DFT results

[LDA] perovskite-structured SrTiO3, (111) film at +3% biaxial strain, space group Cc, pseudocubic axes a ≤ b ≤ c (remark: not checked against measurements; omits the quantum motion that keeps real SrTiO3 non-polar): mean polar off-centring of titanium along the a axis = 0.094 Å, average polar displacement of Ti along b = 0.068 Å, avg. Ti polar shift ∥ c = 0.073 Å